Calculated properties

gaseous S3⁺, doublet, rearranged, cation of: trisulfur / ωB97X-D3(BJ) / shortest S-S distance 1.942 Å / S-S-S angle 62 degrees